First-principles data

Compound; Space group; Case; Method; Remark; Result
CdI2-type HfS2; -; Mo_{Hf}; r2SCAN+rVV10 with HSE06 band edges; further charges may be stable; spectral width of the emission at T = 300 K (h⁺ capture, initial q = -1) 0.31 eV
InTe; R-3m, No. 166; F_{Te}; r2SCAN+rVV10 with HSE06 band edges; -; emission FWHM at 300 K for electron capture in charge state +1 0.27 eV
Al2BiSb; I-42d, No. 122; Bi_{i}; r2SCAN+rVV10 with HSE06 band edges; further charges may be stable; spectral width of the emission at T = 300 K (h⁺ capture, initial q = -1) 0.21 eV
Lu2O2(O2); C2/m, No. 12; N_{O}, 4i site at (0.4, 0, 0.55); r2SCAN with HSE06 band edges; -; emission FWHM at 300 K for electron capture in charge state 0 0.74 eV